First-principles data

Formula  Space group  System  Theory  Remark  Result
a P vacancy near the interface of pseudomorphic In0.5Ga0.5P on GaAs(001)  -  0.7 Å into the In0.5Ga0.5P from interface 1, at a site bonded to 3 Ga + 1 In  HISS  one site in one model; the same calculation in HSE06 missed its lab check  thermodynamic charge transition level ε(+1/0) referenced to the GaAs valence band maximum 0.90 eV
dissociation of adsorbed COH into adsorbed CO and H on the Si/Ti-terminated Ti5Si3(0001) surface  -  -  RPBE//rev-vdW-DF2  the program warned about an electronic state  forward activation barrier from the adsorbed reactant 0.28 eV
SiHCl3 adsorbed on Si-terminated C54-TiSi2(111) precovered with 3.9 (Cp) per nm²  -  supercell area of 1.82 nm²  RPBE//rev-vdW-DF2  the same calculation in rev-vdW-DF2 missed its lab check on clean surfaces; the layer has a lower arrangement that the search missed  adsorption energy ΔE_ads (exothermic negative) 0.27 eV
OH-terminated amorphous HfO2 (6.7 OH nm⁻²)  -  band of the bend of OH bonded to two Hf (the highest in wavenumber of 6 such; one mode per cell) at the reacting site before the step O-H* + O-HfCl3* → (O)2HfCl2* + HCl (earlier: HfCl4 binds at O-H and loses Cl as HCl), 1.2 nm² surface cell  PBEsol  such values missed their lab check in r2SCAN+rVV10; one small patch, and a learned potential made the glass  wave number (harmonic) 1299 1/cm
Zr atom occupying an Ti site in amorphous Ti42Si8N50  -  site-averaged  r2SCAN  not checked against measurements; a learned potential made the glass; other atoms move most in some hops; sites were chosen for an easy hop of the host's atom  vacancy-hop activation energy relative to Ti self-diffusion (migration barrier difference minus binding energy) -0.25 eV
anatase TiO2(001) hydroxylated to 4.7 terminal OH groups/nm²  -  F atom (in F2HOTi; bonded to Ti; accepting an H bond from O; one of 2 alike) of the adsorbed product of the step O-TiF3* + H2O → O-TiF2(OH)* + HF (earlier: TiF4 binds at O-H and loses F as HF), coverage = 0.78/nm2  HSE06 ΔSCF on r2SCAN+rVV10 geometries  not checked against measurements; the real surface's full reconstruction is left out; the product may have lower forms  F 1s core-electron binding energy shift (ΔCEBE) relative to F bound to Ti in an isolated TiF4 molecule -2.83 eV
Mo2C  Pbcn  interstitial tantalum atom (Ta_i)  PBEsol on r2SCAN geometries  not checked against measurements; it pushes an atom of Mo off its site  heat of solution of Ta from bulk tantalum 5.06 eV
(0001)-oriented β-Si3N4 with 6.0 OH and 6.0 NH surface species per nm²  -  band of the N-H stretch of hydrogen-bonded NH bonded to two Si (one mode per cell) at the reacting site before the step O-H* + SiMe3(NMe2) → O-SiMe3* + HNMe2, 1.5 nm² surface cell  rev-vdW-DF2  -  mean length of the bonds involved in the stretch 1.032 Å
P3̅m1 HfS2 with Br at 1.7×10²¹ cm⁻³ on 5.56% of S sites  -  layered bulk, neutral dopants in a periodic supercell, undoped r2SCAN+rVV10 lattice parameters, without SOC  r2SCAN on r2SCAN+rVV10 geometries  not checked against measurements  zone-folding-corrected Fermi velocity ratio vF(doped)/vF(undoped band) 0.95; unfolded-band spectral weight at kF 96 %; fraction of the band's weight on bromine at the Fermi surface 0.7 %; wavefunction weight of the undoped band on the replaced atom at kF 1.4 %
interstitial C atom in the vicinity of the a-HfO2/a-InGaZn4O7 interface  -  1.7 Å deep in a-InGaZn4O7 from interface 2, 3 O bonded in charge state +4, 2 O + 1 Zn bonded in charge state +2  HISS  one site in one model; one charge is only metastable; the glass itself may hold the carrier; not converged with the cell's size; the same calculation in HSE06 missed its lab check  thermodynamic charge-state transition energy (+4/+2) measured from the valence band top of amorphous InGaZn4O7 4.07 eV
the aqueous cleavage of the Si-Ge bond of SiH2(GeH3)-GeH3 (a cluster model of SiGe) by HF  -  1 further explicit water, etchant at 1 mol/L, associative path  LC-ωPBE-D3(BJ)/SMD//B3LYP-D4  this method missed its lab check; ωB97M-V's barriers for Ge and SiGe are far above those from measured etch rates  ΔG‡ at 25 °C (maximum rise in G from the reactants or any prior minimum) 153.2 kJ mol⁻¹; log10 of the Eyring rate constant per bond (s⁻¹) at 25 °C and 1 M etchant -14.0
diffusion of the pair of substitutional P and a vacancy on Al sites in bulk CsCl-type RhAl  -  -  PBEsol  not checked against measurements  migration activation energy 2.34 eV
amorphous In-Ga-Zn oxide (In:Ga:Zn = 5:1:6)  -  Zn atom (with a share of the trapped electrons; neighbours O at 1.93, 1.95 and 2.40 Å; nearest metal Ga at 2.42 Å; 1.56 Å from the defect) at an O vacancy with one H 2.0 Å away (charge -1; as H on metal; the missing O was bonded to 1 In, 1 Ga and 1 Zn; the metals nearest to the vacant site are Zn at 1.6 Å, Ga at 1.7 Å, In at 2.3 Å, Zn at 3.4 Å and In at 3.4 Å)  LAK ΔSCF on r2SCAN geometries  not checked against measurements; a learned potential made the glass; it may ionize in a larger cell; metals trap two of the electrons, and in HSE06 such forms are almost never as stable as charge +1; without the cell's charged background, about 0.2 eV higher per unit of positive charge  ΔBE(Zn 2p) relative to the Zn mean in the defect-free film -0.31 eV
freestanding (100)-oriented tetragonal Hf0.5Zr0.5O2 (P42/nmc) thin film with a thickness of 8 cation layers  -  indexing cell 3.6 × 3.6 × 5.2 Å, Hf–Zr alternating-plane order, faces terminated with 1 × (2 N in place of 3 O) each per 37 Å² cell  HSE06 on r2SCAN+rVV10 geometries  not checked against measurements; the bare film is only metastable; it may have no barrier to the lower form; only metastable  total energy change from the clean film per replacement of 3 O by 2 N, with NH3 uptake and H2O release (exothermic if negative) 3.909 eV; IP − IP_bare (each from the bulk valence band edge and averaged over both faces) -0.96 eV
beta-Ga2O3  C2/m  Ca on Ga's site next to Si on Ga's site, in its lowest form at each charge  DD-r2SCAN  the supercell may bias an open shell's anisotropy; not checked against measurements  minimum eigenvalue of the elastic dipole tensor P(q = +1), electron chemical potential at the VBM (positive for a defect that expands the host) 6.3 eV; median eigenvalue of Pij for q = +1 and EF = Ev (positive = lattice expansion) 10.4 eV; maximum eigenvalue of the elastic dipole tensor Pij for q = +1 and EF = E_VBM (positive = expansive) 15.2 eV
reaction Co(acac)2* → Co(CH3C(O)CHC(CH2)O)(acac)* + H* on Co/Si-terminated CoSi(100) precovered with 3.8 I per nm²  -  1.56 nm² cell, acac: acetylacetonate  r2SCAN+rVV10//rev-vdW-DF2  the same calculation in rev-vdW-DF2 missed its lab check on clean surfaces' barriers; the energy of spin polarization is rev-vdW-DF2's; a pose with a barely broken bond is lower; an adsorbed state may be short-lived; the barrier may be too high, as the path starts above the reactants' lowest state; the search may have missed a lower arrangement of the layer; the slab's lower magnetic state isn't used; may be bound too weakly, as this method favours another spin  forward activation barrier from the adsorbed reactant 1.19 eV
CH2CHCH adsorbed on Si-terminated MnP-type RhSi(011) (axes b < a < c) precovered with 10.1 Si per nm²  -  1.58 nm² cell  r2SCAN+rVV10//rev-vdW-DF2  the same calculation in rev-vdW-DF2 missed its lab check on clean surfaces; the search may have missed a lower arrangement of the layer  reaction energy of formation from gaseous CH4 and gaseous H2 2.26 eV; coverage-induced change in adsorption energy from the clean surface (positive if weaker) -0.54 eV
bare α-Al2O3(0001)  -  etch step *AlBr + *O + HBr(g) → *AlBr-Br + *O-H (HBr splitting its H-Br bond; once the site has reacted with 1 HBr), 1.37 nm² cell  r2SCAN+rVV10  -  zero-point vibrational energy (ZPVE) correction to the pre-reaction adsorption energy 0.03 eV
adsorbate-free W(110)  -  surface W atom (bonded to H and 10 W, and to Ta of the adsorbate; 0.1 Å above the adsorbate-free surface's top heavy atom) beside intact adsorbed Ta(NMe2)5, coverage = 0.88/nm2  r2SCAN on r2SCAN+rVV10 geometries  partly dissociated, with a bond stretched by over 18%; at best metastable, as a reacted form is lower  ground-state partial charge on W from Bader analysis 0.00 e; Bader charge on W in the core-hole state, including the charge of the hole -0.59 e
single Ni atom adsorbed at the B step edge (triangular microfacet) of Os(0001)  -  -  r2SCAN+rVV10  -  first-neighbor distance to Os at the foot of the step 2.38 Å; Bader charge at the step's foot 0.09 e; absolute Hirshfeld spin magnetic moment at the base of the step 0.00 μB
gaseous Mn(OH)(hfac)⁺  -  cation of: (hexafluoroacetylacetonato)(hydroxo)manganese  ωB97M-V//ωB97X-D3(BJ)  -  multiplicity of the electronic ground state 5
SiH2I adsorbed on Si-terminated IrSi(011) (axes b < a < c) with 7.6 Si per nm² adsorbed beforehand  -  supercell area of 1.57 nm²  r2SCAN+rVV10//rev-vdW-DF2  the same calculation in rev-vdW-DF2 missed its lab check on clean surfaces; an adsorbed state may be short-lived  coverage-induced change in adsorption energy from the clean surface (positive if weaker) 1.18 eV
GaN(0001), with three F for every four top Ga atoms  -  reaction Ga(NMe2)* + F* + Ga(NMe2)3(g) → Ga(NMe2)2* + GaF(NMe2)2(g) at a top Ga atom (originally bonded to 3 N and 3 F), 1.40 nm² cell  ωB97M-V//r2SCAN+rVV10  not checked against measurements; a state may be metastable; the polar slab has an unscreened field  reaction energy of ligand uptake -0.39 eV
gas-phase dissociative ionization e⁻ + ScCl3(PMe3) → ScCl3⁺ + PMe3 + 2 e⁻  -  -  B2GP-PLYP-D3(BJ)//ωB97X-D3(BJ)  not checked against measurements  thermochemical threshold at 0 K 12.67 eV
GaAlAs2 (space group P-4m2) in which Be replaces 3.12% of the Ga atoms (3.4×10²⁰ cm⁻³)  -  ordered-alloy model without spin-orbit coupling, periodic arrangement of neutral dopant atoms, undoped bulk r2SCAN cell dimensions  TASK on r2SCAN geometries  not checked against measurements  E_VBM − EF (pristine host, rigid bands, equal hole concentration) 0.126 eV; electronic density of states at EF from the undoped band structure, held rigid with the same number of valence band holes 4.5e+21 per eV per cm³
cubic diamond (C)  -  aluminum–aluminum defect pair (AlC–AlC), charge +1, spin 1/2, about Cs symmetry, nucleus: Al with 6 C at 1.86 to 2.30 Å and 1 Al at 2.19 Å, part of the defect, 1.94 Å from the atom with the most spin  DD-PBE0 on HSE06 geometries  the isotropic part lacks core polarization  ²⁷Al Fermi contact coupling A_iso -61.1 MHz; ²⁷Al anisotropic hyperfine constant b (A∥ = a + 2b) 14.2 MHz
Ag segregated to the coincidence interface between Ru(0001) and O-terminated alpha-quartz SiO2(0001)  -  areal solute density 1/0.82 nm⁻², commensurate 13:4 surface cells, θ = 13.9°, ε(SiO2) = -0.9%, -0.9%  r2SCAN  this method missed its lab check; an idealized interface, with no sites tried inside the SiO2; the fracture surfaces are metastable; the bare oxygen-rich face may have a lower form  Rice-Wang change in work of separation per solute atom, solute on the Ru fracture surface (negative if embrittling) -0.26 eV; ΔW_sep (solute on the Ru fracture surface) -0.05 J/m^2
amorphous InGaZnO_x (In/Ga/Zn molar ratio 1/3/6)  -  Ga atom (with a share of the trapped electrons; neighbours O at 1.88, 1.88 and 1.93 Å; nearest metal Zn at 2.52 Å; 1.69 Å from the defect) at an O vacancy holding one H (charge -1; as H on metal; the missing O was bonded to 1 Ga and 3 Zn; nearest metals Zn at 1.5 Å, Ga at 1.7 Å, Zn at 2.0 Å, Zn at 2.3 Å and Ga at 3.4 Å)  r2SCAN  such values missed their lab check; a learned potential made the glass; metals trap two of the electrons, and in HSE06 such forms are almost never as stable as charge +1  ⁷¹Ga QCC (C_Q) 15.3 MHz; electric field gradient asymmetry parameter 0.45
the reaction cyclo[CH2CH2CH2CH2CH2]* → cyclo[CH2CH2CH2CH2CH]* + H* on Al-terminated Ni2Al3(10-11)  -  -  RPBE//rev-vdW-DF2  not checked against measurements  reaction energy with each species adsorbed separately -0.24 eV
bilayer of ZrSSe (Se-Zr-S from the bottom) on ZrSSe (S-Zr-Se from the bottom) in AbC BcA stacking  -  atomic planes listed from the bottom, A/B/C for anions and a/b/c for cations  optB86b-vdW  not checked against measurements  interlayer shear mode of rigid layers 11.2 1/cm; wavenumber of the rigid-layer breathing mode 34.0 1/cm
the product complex of the gas-phase ligand exchange Cu(dmap)2 + AlCl3 → Cu(dmap)Cl + Al(dmap)Cl2  -  doublet; dmap: 1-dimethylamino-2-propoxide  ωB97X-D3(BJ)  -  separation of the aluminum and oxygen atoms between which the reaction forms a bond 1.82 Å; Al-O MBO (bond formed on reaction) 1.15
the reaction Mo((CH3)3CN)2(N(CH3)2)2* → Mo((CH3)3CN)2(N(CH3)2)* + N(CH3)2* on Mo(321) precovered with 5.4 CH3 per nm²  -  1.67 nm² cell  harmonic transition-state theory on optB88-vdW//rev-vdW-DF2  the same calculation in rev-vdW-DF2 missed its lab check on clean surfaces' barriers; the barrier may be far too high, as the path may not begin at the reactant's lowest pose; the saddle has no imaginary mode on a rigid slab; the layer rearranges into a higher form than its reference, and a lower one may exist; the search may have missed a lower arrangement of the layer; may be too fast, as any rise to the separated fragments isn't counted  common logarithm of the reaction probability per surface collision from the gas phase at 300 °C, layer blocking not included -4.3